| compound | space group | case | functional | remark | result |
|---|---|---|---|---|---|
| tetragonal YGa2Sb | P4/mmm, no. 123 | - | PBEsol | - | N(E) within ~0.4 eV of E_F 0.379 states/eV per atom |
| orthorhombic MoRuSi | Pnma, no. 62 | - | PBEsol | - | N(E) within ~0.4 eV of E_F 0.831 states/eV per atom |
| trigonal In8BiSb | P-3m1, no. 164 | (1+1) SL | r²SCAN | doubtful: differences from other cells or methods may come from unequal k-meshes, smearings or other settings | N(E) within ~0.4 eV of E_F 0.463 states/eV per atom |
| SrMg2Au | Cmcm | - | vdW-DF-cx | - | N(E) within ~0.4 eV of E_F 0.549 states/eV per atom |
| hexagonal YTaN2 | P63/mmc, no. 194 | - | TM | - | N(E) within ~0.4 eV of E_F 0.053 states/eV per atom |
| tetragonal Lu2NbVCo8 | P-4m2, no. 115 | (1+1) SL | PBEsol+SOC | - | N(E) within ~0.4 eV of E_F 1.416 states/eV per atom; maximum local spin moment 0.828 Bohr magnetons; largest magnitude of the atomic orbital moment μ_L 0.031 Bohr magnetons |
| orthorhombic NbMoAs2 | Imm2, no. 44 | (1+1) SL | vdW-DF3-opt1 | - | N(E) within ~0.4 eV of E_F 0.461 states/eV per atom |
| Ti3Pd | Pm-3n | - | vdW-DF3-opt1 | - | N(E) within ~0.4 eV of E_F 1.364 states/eV per atom |
| hexagonal AgPtB | P-6m2, no. 187 | (2+2) SL | LDA | - | N(E) within ~0.4 eV of E_F 0.300 states/eV per atom |
| hexagonal HfRuSi | P-6m2, no. 187 | - | MS-B86bl | - | N(E) within ~0.4 eV of E_F 0.646 states/eV per atom |
| CeSeBr | P4/nmm | - | PBEsol+U | - | N(E) within ~0.4 eV of E_F 0.929 states/eV per atom; spin polarization P close to the Fermi level 98.61 %; maximum local spin moment 0.981 Bohr magnetons |
| trigonal NbMoSe4 | P3m1, no. 156 | (3+3) SL | r2SCAN+D3(BJ) | - | N(E) within ~0.4 eV of E_F 0.373 states/eV per atom |
| Nb2V2PdIn | Cmmm | 1 + 1 superlattice | vdW-DF-cx | - | N(E) within ~0.4 eV of E_F 0.889 states/eV per atom |
| rhombohedral Nb3TaTiMo2 | R3m, no. 160 | (1+1) SL | BEEF-vdW | - | N(E) within ~0.4 eV of E_F 1.143 states/eV per atom |
| tetragonal GeAs | - | - | WC | - | N(E) within ~0.4 eV of E_F 0.274 states/eV per atom |
| monoclinic ordered YSn0.5Ge0.5 | C2/m, no. 12 | (2+2) SL | PBEsol | - | N(E) within ~0.4 eV of E_F 0.525 states/eV per atom; Hill-averaged shear modulus G_H 47.56 GPa; polycrystalline Young's modulus (Hill) 118.6 GPa; ν_VRH 0.247; longitudinal wave velocity of the polycrystalline aggregate 4.735 km s⁻¹; isotropic aggregate V_S 2.745 km s⁻¹ |